First-principles data

Formula, Space group, Case, Method, Mixing enthalpy [meV per atom], Regular-solution interaction parameter [eV per shared site], Crystallographic density D_x [g/cc], Volume in excess of the Vegard's law prediction [%]
WS0.75Se1.25, P63/mmc, random alloy, r2SCAN+rVV10, 2.4, 0.015, 8.57, 0.6
ZnTe₀.₂₄₄S₀.₇₅₆, "F4̄3m, No. 216", random substitutional alloy, r2SCAN+rVV10, 40.3, 0.436, 4.72, -0.2
LaY0.875In0.125O3, Pnma, random alloy, r2SCAN meta-GGA, 1.9, 0.086, 6.13, 0.0
Ti₂InN₀.₇₅C₀.₂₅, "P6₃/mmc, No. 194", random substitutional alloy, r2SCAN meta-GGA, -10.5, -0.224, 6.42, 0.2